Simulation summary

compound  case  method  remark  Zn 2p XPS BE shift variability between sites where the probed atom is Zn (1 SD, n = 22) [eV]
a-InGaZnO (In:Ga:Zn = 1:1:2)  metal atom (of those within 4 Å) whose 1s level changes most at an O vacancy (charge +2)  r2SCAN ΔSCF  not checked against measurements; a learned potential made the glass; some sites include a lasting rearrangement of the glass  0.27